DFT results

At the r2SCAN level, RbNaMg2Bi2 intermetallic [P4mm, No. 99] shows a density of 4.722 g/cc, a mean nearest-neighbour distance of 3.176 Å, a lattice parameter a of 4.813 Å, a c-axis length of 8.730 Å and a mean Bi-site bond distance (CN = 4) of 2.981 Å.
According to r2SCAN, cobalt boride (Co2B) [I4/mcm, No. 140] has a density of 8.289 g/cc, a mean nearest-neighbour distance of 2.116 Å, a lattice parameter a of 4.920 Å, a c-axis length of 4.260 Å and an average distance from Co to its 15 nearest neighbors of 2.452 Å. Measurements on it find a density of 8.048 g/cm³ (X-ray) and a = 5.016, c = 4.221 Å (C16 type).
At the r2SCAN level, Sn3HfO8 [Cmmm] shows a density of 7.497 g/cc, a mean nearest-neighbour distance of 2.064 Å, a lattice parameter a of 6.752 Å, a cell parameter along the b axis of 6.775 Å, a c-axis length of 6.417 Å and a mean Hf-site bond distance (CN = 6) of 2.082 Å.
According to r2SCAN, HfGeO4 [Pmmm] has a density of 7.914 g/cc, a mean nearest-neighbour distance of 1.958 Å, a lattice parameter a of 3.053 Å, a cell parameter along the b axis of 6.553 Å, a c-axis length of 6.609 Å and a mean Ge-site bond distance (CN = 6) of 1.963 Å.
At the r2SCAN level, L12 Rh3Ta (+1.2% [001] uniaxial strain) shows a density of 14.03 g/cc, a mean nearest-neighbour distance of 2.722 Å, a shortest Rh–X distance (X in the first shell) of 2.722 Å, a longest Rh–X distance (X = first-shell neighbor) of 2.744 Å and a mean transverse normal strain of -0.358 %.
According to r2SCAN, HfNiBi intermetallic [F-43m, No. 216] (+3% isotropic strain within the (110) plane) has a density of 12.00 g/cc, a mean nearest-neighbour distance of 2.675 Å, a shortest Ni–X distance (X in the first shell) of 2.674 Å, a longest Ni–X distance (X = first-shell neighbor) of 2.763 Å and a strain along the (110) plane normal of -2.991 %.
According to r2SCAN, CuAgAl2Te4 [I-4] has a density of 5.270 g/cc, a mean nearest-neighbour distance of 2.631 Å, a lattice parameter a of 6.187 Å, a c-axis length of 12.12 Å, an average distance from Ag to its 4 nearest neighbors of 2.767 Å and an average distance from Cu to its 4 nearest neighbors of 2.601 Å.
According to r2SCAN, Sr4Po3S [Pm-3m] has a density of 5.603 g/cc, a mean nearest-neighbour distance of 3.344 Å, a lattice parameter a of 6.688 Å, an average distance from Po to its 6 nearest neighbors of 3.344 Å and an average distance from S to its 6 nearest neighbors of 3.344 Å.
At the r2SCAN level, Ti3MoRu4 intermetallic [P4/mmm, No. 123] shows a density of 9.243 g/cc, a mean nearest-neighbour distance of 2.640 Å, a lattice parameter a of 3.038 Å, a c-axis length of 12.53 Å and a mean Mo-site bond distance (CN = 8) of 2.736 Å.
At the r2SCAN level, Mg4SiSn [P4/mmm, No. 123] shows a density of 2.881 g/cc, a mean nearest-neighbour distance of 2.810 Å, a lattice parameter a of 4.623 Å, a c-axis length of 6.580 Å and a mean Si-site bond distance (CN = 8) of 2.797 Å.
At the r2SCAN level, Ca2LaNbO6 [I4/m] shows a density of 4.676 g/cc, a mean nearest-neighbour distance of 2.121 Å, a lattice parameter a of 5.837 Å, a c-axis length of 8.504 Å and an average distance from Ca to its 8 nearest neighbors of 2.720 Å.
At the r2SCAN level, BaAgC2 [P4/mmm] shows a density of 5.798 g/cc, a mean nearest-neighbour distance of 2.322 Å, a lattice parameter a of 4.159 Å, a c-axis length of 4.457 Å and a mean C-site bond distance (CN = 2) of 2.080 Å.